Computed values

formula  space group  case  method  onset of empty d states above E_C in HSE06-based G0W0 [eV]
Ag2NiMnO4  P2/m  start: HSE06  spin-polarised G₀W₀@HSE06  0.00
monoclinic Co3O2F4  No. 14  start: HSE06  spin-polarised G₀W₀@HSE06  0.00